DFT results

monoclinic Rb₂Li₂ThS₄ [C2/m]
functional: HSE06
theoretical least direct gap: 3.48 eV
theoretical band gap with spin-orbit coupling: 3.43 eV
theoretical least direct gap with spin-orbit coupling: 3.48 eV

tetragonal CuAu₇Al₂ [I4/mmm]
functional: r2SCAN
bulk modulus: 129 GPa